hydroxylated monoclinic HfO2(-111), with 2.3 terminal OH and 2.3 bridging OH per nm², adsorbed product of the step O-Sn(NMe2)3* + H2O → O-Sn(NMe2)2(OH)* + HNMe2 (earlier: Sn(NMe2)4 binds at O-H and loses NMe2 as HNMe2), coverage 0.76 per nm²
functional: r2SCAN on r2SCAN+rVV10 geometries
remark: the product may have lower forms
shift of the vacuum level by the adsorbate (relative to the adsorbate-free surface): -0.59 eV

InGaZnO4 (P2/m), Mg on Zn's site next to a vacancy of In, with its cations ordered, on the In site with 6 O neighbours at a mean 2.19 Å, net spin 2 μB at charge -1 and 1 μB at charge -2
functional: DFT-r2SCAN
remark: the same atoms are lower as another defect; from an extrapolated curve; such barriers missed their lab check, and real ones can be far lower
classical capture barrier from the configuration-coordinate curves (electron capture at charge -1): 0.37 eV
Marcus capture barrier (electron capture at charge -1): 0.50 eV
classical capture barrier from the configuration-coordinate curves (hole capture at charge -2): 0.01 eV
Marcus capture barrier (hole capture at charge -2): 0.00 eV

titanium (Ti) (No. 194), Fe diffusing by the vacancy mechanism, on the Ti sublattice, in a pair with one Ti vacancy
functional: RPBE on r2SCAN geometries
remark: not checked against measurements
solute-vacancy binding energy (positive if they attract): 0.07 eV

amorphous Ga-Zn-O with Ga:Zn = 1:5, Ga atom (bonded to 4 O; 3.07 Å from the defect) at an O vacancy with one H 2.6 Å away (charge -1; as H on metal; the missing O was bonded to 1 Ga and 2 Zn; the metals nearest to the vacant site are Zn at 1.4 Å, Zn at 1.5 Å, Zn at 1.8 Å, Ga at 2.5 Å and Zn at 2.9 Å)
functional: HSE06 on r2SCAN geometries
remark: such values missed their lab check; a learned potential made the glass; it may ionize in a larger cell; metals trap two of the electrons, and in HSE06 such forms are almost never as stable as charge +1
quadrupole coupling C_Q of ⁷¹Ga: 9.8 MHz

amorphous oxide with a metal composition of In:Ga:Zn = 5:1:6, O atom (bonded to 1 In and 3 Zn; 3.07 Å from the defect) (the lower in shift of 2 such) at an O vacancy (charge 0; the missing O was bonded to 4 Zn; nearest metals Zn at 1.5 Å, Zn at 1.6 Å, Zn at 1.7 Å, Zn at 2.9 Å and Zn at 3.2 Å)
functional: DFT-r2SCAN
remark: not checked against measurements; a learned potential made the glass; with the core hole its sign may differ
initial-state O 1s binding-energy shift (relative to its element's mean in the defect-free film): 0.06 eV
initial-state O 1s binding-energy shift (relative to the same atom without the defect): -0.06 eV

gallium(III) arsenide (GaAs), vacancy–S defect pair (v(Ga)–S(As)), charge -1, spin 1/2, about Cs symmetry, nucleus: As with 4 Ga at 2.45 to 2.47 Å, 4.16 Å from the atom with the most spin, mean of 2 alike
functional: DD-PBE0 on HSE06 geometries
remark: rough, as it's sensitive to the k-mesh
quadrupole coupling eQVzz/h of ⁷⁵As: -5.88 MHz

aluminum nitride (AlN), Mg–Ca defect pair (Mg(Al)–Ca(Al)), charge -1, spin 1/2, about Cs symmetry, nucleus: Ca with 5 N at 2.18 to 2.89 Å, part of the defect, 2.19 Å from the atom with the most spin
functional: DD-PBE0 on HSE06 geometries
quadrupole coupling eQVzz/h of ⁴³Ca: -3.13 MHz
net spin on the atom (in its Voronoi cell): 0.049 electrons

a free-standing (100) film of 6 cation layers cut from β (C2/m) Ga2O3, indexed on a 12.2 × 3.0 × 5.8 Å cell, 2×1 cell, bare, doped with 2 Zn for Ga and 1 O vacancy per 35 Å² cell, dopants in the middle layers
functional: one-shot HSE06 on r2SCAN+rVV10 orbitals and geometries
remark: not checked against measurements
solution energy (taking up wurtzite ZnO and giving off β-Ga2O3): 0.821 eV per Zn

amorphous In-Zn-O with In:Zn = 1:1, In atom (with a share of the trapped electrons; neighbours O at 2.13, 2.15, 2.23 and 2.28 Å; nearest metal Zn at 2.61 Å; 4.44 Å from the defect) at interstitial H (charge -1; as a hydroxyl; nearest metals Zn at 2.3 Å, In at 2.5 Å, Zn at 2.5 Å, Zn at 2.7 Å and In at 3.0 Å)
functional: DFT-r2SCAN
remark: a learned potential made the glass; it may ionize in a larger cell; metals trap two of the electrons, and in HSE06 such forms are almost never as stable as charge +1; includes a lasting rearrangement of the glass
gain of s electrons in the atom's sphere (relative to the same atom without the defect): 0.12

amorphous In-Ga-O with In:Ga = 1:2, In atom (bonded to 5 O; 3.73 Å from the defect) at interstitial H (charge -1; as a hydroxyl; nearest metals Ga at 2.5 Å, Ga at 2.6 Å, In at 2.6 Å, Ga at 2.8 Å and In at 2.8 Å)
functional: DFT-r2SCAN
remark: such values missed their lab check, which had only other elements; a learned potential made the glass; metals trap two of the electrons, and in HSE06 such forms are almost never as stable as charge +1; includes a lasting rearrangement of the glass
quadrupole coupling C_Q of ¹¹⁵In: 268 MHz
field-gradient asymmetry η: 0.58

quartz (silicon dioxide) (No. 154), Tc on the Si site (Tc(Si)), charge 0, spin 1/2, about C2 symmetry, nucleus: O with 2 Si at 1.62 Å, 3.5 Å from the atom with the most spin, mean of 2 alike
functional: DD-PBE0 on HSE06 geometries
remark: the ground state is unsure
isotropic ¹⁷O hyperfine coupling a: -0.44 MHz
axial ¹⁷O hyperfine coupling b (A∥ = a + 2b): -0.28 MHz
quadrupole coupling eQVzz/h of ¹⁷O: -5.48 MHz
net spin on the atom (in its Voronoi cell): 0.000 electrons

gas-phase conversion of Al(CH3)2Cl to Al(CH3S)(CH3)Cl via protonolysis by CH3SH with release of CH4
functional: ωB97X-D3(BJ)
reaction entropy at 298 K and 1 bar: -31.1 J/(mol K)
zero-point contribution to the reaction enthalpy: 7.4 kJ/mol

WSi2(001)/Pca2_1-HfO2(001)/WSi2(001) junction in short circuit with Si termination of both electrodes, 8 cation planes thick, tetragonal WSi2 strained to fit the film, abrupt single-domain model, polarization counted from cubic fluorite, polarized from bottom to top, with one O moved from the film's outermost layer into the electrode at the top interface, one per 52 Å², neutral cell
functional: r2SCAN+rVV10
remark: this method missed its lab check
energy to move that O into the electrode: 4.76 eV

the reaction CH3CH2CH2CH3* → CH3CH2CH2CH2* + H* on Al/Cu-terminated η2-CuAl(001) (axes b < c < a)
functional: harmonic transition-state theory on RPBE//rev-vdW-DF2
remark: the reactant is unbound in this method, so this means little
log10 of the forward rate constant in s⁻¹ (200 °C): -3.6
log10 of the forward rate constant in s⁻¹ (300 °C): -0.9
log10 of the forward rate constant in s⁻¹ (400 °C): 1.0

bulk ZnSe (F-43m) in which 3.12% of the selenium sites are occupied by phosphorus (impurity density 6.9×10²⁰ cm⁻³), neutral dopants arranged periodically, cell fixed to the undoped r2SCAN cell
functional: DFT-r2SCAN
remark: not checked against measurements
change from spin-orbit coupling in the Fermi level's depth in the band (undoped host with as many holes in rigid bands): 0.086 eV

ordered Hf0.5Zr0.5O2 (No. 7), Si on the Hf site (Si(Hf)), total magnetic moment 0 μB for q = 0 and 1 μB for q = -1, metastable configuration at q = 0
functional: HISS
remark: from an extrapolated curve; such values missed their lab check
relaxation energy (charge -1, from the geometry of charge 0): 2.16 eV

reaction Ir(MeCp)(cod)* → Ir(cyclo[C(CH2)CHCHCHCH])(cod)* + H* on Ir(211) precovered with 5.5 H per nm², 1.82 nm² cell, cod: 1,5-cyclooctadiene
functional: harmonic transition-state theory on rev-vdW-DF2
remark: this method missed its lab check on clean surfaces' barriers; the barrier may be far too high, as the path may not begin at the reactant's lowest pose; any barrier to entering the layer is left out; may be too fast, as any rise to the separated fragments isn't counted
log10 of the reaction probability per collision from the gas (300 °C, if the layer doesn't block it): 0.0

a free-standing (101) film of 6 cation layers cut from anatase (I41/amd) TiO2, 2×1 cell, bare, doped with 1 Mg for Ti and 1 O vacancy per 39 Å² cell, dopants in the outermost cation layer
functional: PBEsol on r2SCAN+rVV10 geometries
remark: not checked against measurements
solution energy (taking up rock-salt MgO and giving off rutile TiO2): 0.745 eV per Mg
change on doping in the vacuum-level step (face near the dopants minus far face): -0.51 eV

reactant complex for gas-phase oxidative addition of HF to RhCl(PF3) to give RhHClF(PF3), spin multiplicity 3
functional: PW6B95-D3(BJ)//ωB97X-D3(BJ)
remark: not checked against measurements
enthalpy at 298 K relative to the separated reactants: -43.4 kJ/mol

reaction Rh(cod)(Cp)* + O* → Rh(cyclo[CCHCHCHCH])(cod)* + OH* on Rh(211) precovered with 7.9 O per nm², 1.78 nm² cell, cod: 1,5-cyclooctadiene
functional: harmonic transition-state theory on r2SCAN+rVV10//rev-vdW-DF2
remark: the same calculation in rev-vdW-DF2 missed its lab check on clean surfaces' barriers; the surface itself rearranges; the layer rearranges into a higher form than its reference, and a lower one may exist; an adsorbate's ring lies on the surface, and has nearly left its metal; the slab's lower magnetic state isn't used; may be too fast, as any rise to the separated fragments isn't counted
log10 of the forward rate constant in s⁻¹ (200 °C, per site at unit coverages): 2.3
log10 of the forward rate constant in s⁻¹ (300 °C, per site at unit coverages): 4.2
log10 of the forward rate constant in s⁻¹ (400 °C, per site at unit coverages): 5.6

rutile germania (No. 136), Os on the Ge site (Os(Ge)), charge 0, spin 1, about D2h symmetry, nucleus: O with 2 Ge at 1.86 to 1.89 Å and 1 Os at 1.97 Å, 1.97 Å from the atom with the most spin, mean of 4 alike
functional: PBEsol on HSE06 geometries
isotropic ¹⁷O hyperfine coupling a: -1.39 MHz
axial ¹⁷O hyperfine coupling b (A∥ = a + 2b): -7.69 MHz
quadrupole coupling eQVzz/h of ¹⁷O: 6.21 MHz
net spin on the atom (in its Voronoi cell): 0.099 electrons

bixbyite In2O3 (Ia-3), Sn on In's site next to a vacancy of In, on the In site with 6 O neighbours at a mean 2.18 Å and the In site with 6 O neighbours at a mean 2.19 Å, net spin 1 μB at charge +1 and 0 μB at charge 0
functional: HISS
remark: one charge is never the lowest (negative U)
mass-weighted displacement ΔQ between the charge states (+1/0): 3.45 amu^½ Å
largest displacement of an atom between the charge states (+1/0): 0.14 Å

α-aluminum oxide, F–Ca defect pair (F(O)–Ca(Al)), charge +2, spin 1, about C1 symmetry, nucleus: Ca with 1 F at 2.10 Å and 5 O at 2.14 to 2.28 Å, part of the defect, 4.06 Å from the atom with the most spin
functional: DD-PBE0 on HSE06 geometries
net spin on the atom (in its Voronoi cell): 0.026 electrons

reaction NiCp(NO)(g) + 2 SiH3N(CH3)2(g) → NiSi2(s) + 2 CH3NCH2(g) + 3/2 C2H2(g) + HCN(g) + CO(g) + 9/2 H2(g)
functional: ωB97M-V with measured sublimation enthalpies and rev-vdW-DF2's formation energy of the solid
remark: this method missed its lab check
reaction enthalpy at 298 K: 2.59 eV